Experiment gives CO2 (dry ice, Pa-3) at ambient pressure a density of 1.563 g/cm³. Calculations on CO2 (#136) (under 4 GPa pressure) with HSE06+D3 yield a lattice constant a of 3.975 Å, a lattice constant c of 4.487 Å, a density of 2.062 g/cm³ and a mean distance to the nearest neighbour of 1.160 Å.

Calculations on MgMnSi (P4/nmm) (+1.2% uniaxial strain along [001]) with GGA-PBEsol yield a lattice constant a of 3.775 Å, a lattice constant c of 6.402 Å, a density of 3.907 g/cm³, a mean distance to the nearest neighbour of 2.501 Å, a shortest distance from Si to its first shell of neighbours of 2.368 Å and a longest distance from Si to its first shell of neighbours of 2.368 Å.